The (001) surface of thorium digermanide (ThGe2) (space group Cmcm) (t_film = 9.9 Å) was studied in r2SCAN+SOC (remark: doubtful: it includes the strain energy of another functional's geometry), where its surface energy equals 1.05 J/m².
Within GGA-PBEsol, barite-type ClKO4(001) (t_film = 7.3 Å) is found to have a surface energy of 0.10 J/m².
Within GGA-PBEsol, L12 AlZr3(111) (t_film = 10.1 Å) (remark: doubtful: it includes the strain energy of another functional's geometry) is found to have a surface energy of 1.87 J/m².
CTiZr(11-20) (space group R3m) (t_film = 8.0 Å) was studied in PW91 (remark: doubtful: it includes the strain energy of another functional's geometry), where its surface energy equals 2.63 J/m².
Ge2NiPd(100) (space group Pmn21) (t_film = 7.0 Å) was studied in GGA-PBEsol, where its surface energy equals 1.50 J/m².
AlBN2(010) (space group Pmc21) (t_film = 10.1 Å) was studied in PET-OMat-S (machine-learned potential), where its surface energy equals 2.76 J/m².
Within GGA-PBE, BrCaPSr(110) (space group P4/mmm) (t_film = 9.2 Å) is found to have a surface energy of 0.35 J/m².
Within PBE+D3(BJ), ordered Mg0.5Cd0.25Zn0.25O(11-20) (space group R3m) (t_film = 7.8 Å) (remark: doubtful: it includes the strain energy of another functional's geometry) is found to have a surface energy of 2.27 J/m².